As2Ba2Na3PSr in No. 38 / r²SCAN+rVV10 / electron effective mass: 0.44 electron masses
CsRbSeTe in No. 156 / r²SCAN+rVV10 / electron effective mass: 0.32 electron masses
F4GdRb in No. 123 / r2SCAN / electron effective mass: 25.00 electron masses
O8PdRbS2 in No. 12 / r2SCAN / electron effective mass: 2.20 electron masses
InO4V in No. 12 / r2SCAN / electron effective mass: 1.90 electron masses
MoO8Pa2Pb in No. 65 / r2SCAN / electron effective mass: 4.20 electron masses
EuNa5NbP4 in No. 9 / r2SCAN / electron effective mass: 0.86 electron masses
Cr2La2O7Ra in No. 139 / r²SCAN+U / electron effective mass: 1.00 electron masses
Ca2O6VZr in No. 12 / r²SCAN+U / electron effective mass: 1.20 electron masses
RbPt2S3 in P-3m1 / r²SCAN+rVV10 / electron effective mass: 0.75 electron masses
Ba2NpS2Se2 in No. 139 / r²SCAN+rVV10 / electron effective mass: 2.80 electron masses
Li2TlNbS4 in I-42m / r2SCAN / electron effective mass: 1.70 electron masses
Pr3BiO6 in R-3 / r2SCAN / electron effective mass: 7.40 electron masses
Ba2MnSnO6 in Fm-3m / r²SCAN+U / electron effective mass: 0.45 electron masses
GeMnO12S3 in No. 161 / r²SCAN+U / electron effective mass: 0.47 electron masses
Au2BaS6Te2 in No. 2 / r²SCAN+rVV10 / electron effective mass: 1.50 electron masses
C19H16N2O4 in No. 1 / r²SCAN+rVV10 / electron effective mass: 7.10 electron masses
Mn3Na2PuS6 in No. 12 / r2SCAN / electron effective mass: 8.40 electron masses
F6Hg2OZn2 in No. 227 / r2SCAN / electron effective mass: 0.38 electron masses
MoSe2Te6W3 in No. 187 / r²SCAN+rVV10 / electron effective mass: 0.46 electron masses
MnSbO4 in Cmmm / r²SCAN+U / electron effective mass: 7.20 electron masses
larnite (Ca2O4Si) / r2SCAN / electron effective mass: 0.54 electron masses
Br2ClILi4 in No. 31 / r²SCAN+rVV10 / electron effective mass: 0.42 electron masses
Cl6K2RbTl3 in No. 12 / r²SCAN+rVV10 / electron effective mass: 0.50 electron masses
C15H15AsMoO3Si in No. 2 / r²SCAN+rVV10 / electron effective mass: 12.00 electron masses
BiCaO6SrY in No. 2 / r2SCAN / electron effective mass: 0.73 electron masses
LiHAt in C2/m / r²SCAN+rVV10 / electron effective mass: 0.49 electron masses
As2S3 in No. 62 / r²SCAN+rVV10 / electron effective mass: 0.37 electron masses
Ba3MnO8Ti2 in No. 164 / r²SCAN+U / electron effective mass: 1.70 electron masses
Ce2N5PSr in No. 140 / r2SCAN / electron effective mass: 9.80 electron masses
KZn4(BO3)3 in P2/c / r2SCAN / electron effective mass: 0.49 electron masses
BF4H5O2 in No. 14 / r²SCAN+rVV10 / electron effective mass: 0.60 electron masses